| formula | space group | case | functional | remark | result |
|---|---|---|---|---|---|
| tetragonal CsF5Pb2 | I4/mmm | - | WC | - | elastic tensor component C44 -32.21 GPa |
| LaSn2Sb | P4/mmm | - | r2SCAN meta-GGA | - | lattice constant a 4.708 Å; cell parameter along the c axis 5.049 Å; ρ_calc 7.390 g/cm^3; average nearest-neighbor distance 3.329 Å; mean nearest-neighbour (NN) distance of tin for a coordination number of 12 3.411 Å |
| rhombohedral AlBGa4N6 | R3 | at p = 8 GPa | HSE06 hybrid DFT | - | lattice constant a 5.254 Å; cell parameter along the c axis 14.75 Å; ρ_calc 5.661 g/cm^3; average nearest-neighbor distance 1.760 Å; minimum first-shell coordination distance d_min of Ga 1.858 Å; maximum distance from Ga to its first-shell neighbors 1.962 Å |
| rhombohedral Cl6GeK2Sr | R3 | - | BLYP | doubtful: it includes the strain energy of another functional's geometry | E_f -1.85 eV/atom |
| tetragonal Al4AuInY | P4/mmm | lattice fixed to that of YRhInAl4 | r²SCAN+SOC | - | density of states within about 0.2 eV of the Fermi energy 0.250 states/eV per atom |
| monoclinic Ir2Ru4TaW | C2/m | - | r2SCAN meta-GGA | - | density of states within about 0.2 eV of the Fermi energy 0.781 states/eV per atom |
| monoclinic ordered Ge0.5Si0.5O2 | Cc | - | r2SCAN meta-GGA | - | frequency of the lowest Γ-point optical mode (negative values denote imaginary frequencies) 37.94 cm^-1; mean high-frequency relative permittivity 2.354; zero-frequency electronic refractive index (directional average) 1.534 |
| tetragonal HfTi5W2Zn4 | I4/mmm | - | HSE06 hybrid DFT | - | E_f -0.14 eV/atom |